formula; symmetry; system; method; result
monoclinic Mg₂Sc₃GaO₈; Cm; Cl_O (site 5 of 8), site fraction 1/16; r²SCAN; "lattice constant a 17.68 Å; lattice constant b 3.372 Å; lattice constant c 5.812 Å; mean distance from the doped site to its 4 nearest neighbours 2.495 Å; change in volume per atom 5.465 %"
cubic Sc₂IrAl; Fm3̄m; neutral V_Ir, 32-atom supercell; HSE03; density of states within about 0.4 eV of the Fermi level 0.373 states/eV per atom
tetragonal Hf₃TaFe₄; P4/mmm; neutral V_Hf (site 2 of 2), 32-atom supercell; r²SCAN; "density of states within about 0.4 eV of the Fermi level 0.650 states/eV per atom; spin polarisation near the Fermi level 6.36 %; net spin moment of the cell 9.212 μB; largest spin moment on one atom 2.064 μB"
Ti₂Sn; -; (101̄0) surface slab, thickness of about 8 Å, with substitution of the outermost Sn by Pb; PBEsol+DMFT; "largest lasting moment of a d shell in the paramagnet 0.362 μB; largest instantaneous moment of a d shell 1.715 μB; mass enhancement of the quasiparticles 1.329"